Simulation summary

ZnSe (zinc(II) selenide) (No. 216), intrinsic SF on (111), 3% tensile strain normal to the plane, including the work done against the constant normal stress, periodic repeat of 47 Å by r2SCAN meta-GGA (remark: not checked against measurements; a shift away from the gap comes only from the repetition) → calculated bandgap narrowing -0.003 eV, valence band maximum relative to that of the perfect crystal 0.004 eV, conduction band offset relative to the perfect crystal (positive upward) 0.007 eV
InN (indium(III) nitride) (No. 186), extrinsic SF on (0001), periodic images 54 Å apart by TASK on r2SCAN geometries (remark: not checked against measurements) → calculated bandgap narrowing 0.139 eV, valence band maximum relative to that of the perfect crystal 0.084 eV, conduction band offset relative to the perfect crystal (positive upward) -0.055 eV